{"formula": "monoclinic C4H9NO4Se", "sg": "Pc, monoclinic", "case": "at 4.5 GPa", "xc": "r2SCAN+D3(BJ)", "electron effective mass [m_e]": 1.89}
{"formula": "rhombohedral BeMg3S2Se2", "sg": "R3m, rhombohedral", "case": "(10-10) biaxial strain, ε∥ = -2.25%, ε⊥ = 0", "xc": "rSCAN", "remark": "doubtful", "electron effective mass [m_e]": 0.42}